Computed values

Crystal	Space group	System	Method	Remark	Formation energy [eV]
Ca2ZnO3	Immm	neutral O vacancy (site 2 of 2), 30-atom cell, from the pure elements	DFT (PBEsol)	-	5.3
TiWC2	Pmm2	neutral Ti_W, 32-atom cell, from the pure elements	BEEF-vdW	doubtful: it includes the strain energy of another functional's geometry	-0.4
CdBeSSe	P3m1	neutral V_Be, 36-atom cell, from the pure elements	PBEsol+D3(BJ)	doubtful: it includes the strain energy of another functional's geometry	1.9
Pt14RhW	P4/mmm	neutral V_Pt (site 2 of 5), 32-atom cell, from the pure elements	DFT (PBEsol)	-	1.0
Ga2Au4Mg2Sr3	P-3m1	neutral V_Sr (next to 6 Au, 3 Ga and 3 Mg), 44-atom cell, from the pure elements	hybrid DFT (HSE06)	doubtful: it includes the strain energy of another functional's geometry	2.1
In2BAs3	P3m1	neutral V_B (site 2 of 2), 48-atom cell, from the pure elements	MS1	doubtful: it includes the strain energy of another functional's geometry	-0.7
NiCo5S8	I-4m2	neutral Ni_S (next to 3 Co and 1 Ni), 28-atom cell, from the pure elements	SevenNet-0 (machine-learned potential)	-	2.0
Mg3Y3PdGa2	P31m	neutral Y vacancy, 27-atom cell, from the pure elements	LAK	doubtful: it includes the strain energy of another functional's geometry	3.5
InCuPt2	I4/mmm	neutral V_In, 32-atom cell, from the pure elements	r²SCAN+SOC	-	2.8
Cd5MgTe6	P-4m2	neutral Cd_i, 24-atom cell, from the pure elements	DFT-LDA	doubtful	1.6
Pt5ZrAs	P4/mmm	neutral Pt_Zr, 28-atom cell, from the pure elements	DFT (r2SCAN)	-	4.3
Zn2HgS2Se	R3m	neutral Zn_Hg, 24-atom cell, from the pure elements	DFT (PBEsol)	-	-1.2
InZr3CN	P-3m1	neutral Zr_In, 36-atom cell, from the pure elements	r²SCAN+D3(BJ)-ATM	-	1.3
ordered Ba0.0625Sr0.9375	P4/mmm	neutral Ba_i, 32-atom cell, Sr-rich	PET-OMAD-S (machine-learned potential)	-	1.7
AuSr2Sb	Fm-3m	neutral V_Au, 32-atom cell, from the pure elements	DFT (PBEsol)	-	1.0
Sn3Cu2Au	P63/mmc	neutral Au_Cu, 36-atom cell, from the pure elements	DFT (PBEsol)	-	-0.2
HgCd2SeTe2	P3m1	neutral V_Cd (next to 4 Se), 36-atom cell, from the pure elements	DFT (r2SCAN)	-	3.4
Zn5Sc6Si	Cmmm	neutral V_Sc (8-fold site), 36-atom cell, from the pure elements	DFT (r2SCAN)	-	2.2
Ti2Hf3S2Se8	P3m1	neutral V_Ti (next to 6 Se), 45-atom cell, from the pure elements	SevenNet-l3i5+D3(BJ) (machine-learned potential)	doubtful	4.8
Ga4ZnBa2Ge3	P-4m2	neutral Zn_Ge (4-fold site), 30-atom cell, from the pure elements	hybrid DFT (HSE06)	doubtful: it includes the strain energy of another functional's geometry	-0.2
Ta8Ir	I4/mmm	neutral Ta vacancy (8-fold site), 27-atom cell, Ta-rich	r²SCAN+SOC	-	3.1
Mn2FeTaO6	R3	neutral Mn vacancy (site 2 of 2), 40-atom cell, from the pure elements	DFT (PBEsol)	-	0.8
Cs4HClBr2	P2/m	neutral V_Br (site 2 of 2), 32-atom cell, from the pure elements	DFT (PBEsol)	-	4.1
Ag3Au12Pd	P4/mmm	neutral V_Au (site 5 of 5), 32-atom cell, from the pure elements	PET-OMat-S (machine-learned potential)	-	0.5
SnPt6Co	P4/mmm	neutral V_Sn, 32-atom cell, from the pure elements	r²SCAN+rVV10	doubtful: it includes the strain energy of another functional's geometry	2.8
CuBaP2O7	P-1	neutral V_O (site 2 of 7), 44-atom cell, from the pure elements	SevenNet-l3i5 (machine-learned potential)	-	3.7
ZnPt7Ca2P3	I-4m2	neutral V_Pt (site 1 of 4), 26-atom cell, from the pure elements	rev-vdW-DF2	doubtful: it includes the strain energy of another functional's geometry	1.5
Cu3Ni	P4/mmm	neutral V_Ni, 32-atom cell, Ni-rich	DFT (PBEsol)	-	1.4
NbPt6Ga	P4/mmm	neutral Pt-on-Ga antisite, 32-atom cell, from the pure elements	PET-OMAD-S (machine-learned potential)	-	1.7
Al3ZnBa	I4mm	neutral V_Zn, 45-atom cell, from the pure elements	DFT (r2SCAN)	-	1.5
Li2SO4	Cmcm	neutral V_S, 42-atom cell, from the pure elements	hybrid DFT (HSE06)	doubtful: it includes the strain energy of another functional's geometry	9.5
BaMgAu	P31m	neutral Mg interstitial, 27-atom cell, from the pure elements	MS1	doubtful: it includes the strain energy of another functional's geometry	1.3